Simulation summary

TiP4 in Cmmm
functional: HSE06
density of states within about 0.4 eV of the Fermi level: 0.310 states/eV per atom
shear modulus (Hill average): 72.85 GPa
Young's modulus (Hill average): 179.9 GPa
Poisson's ratio (Hill average): 0.235
longitudinal speed of sound in a polycrystal: 7.662 km/s
transverse speed of sound in a polycrystal: 4.511 km/s

InAl₈ in I4/mmm, neutral aluminum monovacancy (VAl) (next to 11 Al and 1 In), supercell of 27 atoms
functional: HSE06
remark: doubtful
density of states within about 0.4 eV of the Fermi level: 0.335 states/eV per atom

D03 Fe₃Ga, germanium-for-iron substitution (GeFe) (next to 8 Fe), x_Ge = 4.17%
functional: PBEsol
density of states within about 0.4 eV of the Fermi level: 1.017 states/eV per atom
spin polarisation near the Fermi level: -27.53 %
net spin moment of the cell: 42.59 μB
largest spin moment on one atom: 2.476 μB

Sn₅BiSe₆ in C2/m, indium-for-tin substitution (InSn) (site 3 of 3), 1 out of 20
functional: r2SCAN+rVV10
remark: doubtful: the cells may differ in a second way, such as a distortion that only some of them made, so their differences needn't come from the stated change
density of states within about 0.4 eV of the Fermi level: 0.280 states/eV per atom

Ca₄ZnAl in P4/mmm, neutral aluminum on the zinc site (AlZn), supercell of 24 atoms
functional: r2SCAN+D3(BJ)
density of states within about 0.4 eV of the Fermi level: 0.647 states/eV per atom

TaV₅ in P2/m
functional: PBEsol+SOC
density of states within about 0.4 eV of the Fermi level: 1.558 states/eV per atom

Hf₇ZrSi₈ in Cm
functional: PBEsol
density of states within about 0.4 eV of the Fermi level: 0.277 states/eV per atom
energy of mixing from HfSi and ZrSi in the Pnma structure: 0.191 meV/atom

TiCoNi2Al4 in P4/mmm
functional: HSEsol
density of states within about 0.4 eV of the Fermi level: 0.328 states/eV per atom

NbVAl2 in P4/mmm, Cr substituting for V, 25% Cr
functional: LDA
density of states within about 0.4 eV of the Fermi level: 0.727 states/eV per atom
net spin moment of the cell: 0.001 μB
largest spin moment on one atom: 0.001 μB

Ni3In in Pm-3m
functional: LDA
density of states within about 0.4 eV of the Fermi level: 1.267 states/eV per atom
spin polarisation near the Fermi level: -20.38 %
largest spin moment on one atom: 0.200 μB

Y₃Cu₂Ga₇ in R3̄m, neutral boron at an interstitial site (Bᵢ), supercell of 48 atoms
functional: r2SCAN
density of states within about 0.4 eV of the Fermi level: 0.304 states/eV per atom

Zr₄NiZn₃ in P4/mmm, copper-for-zinc substitution (CuZn) (site 2 of 2), 1 out of 12
functional: PBEsol
density of states within about 0.4 eV of the Fermi level: 0.804 states/eV per atom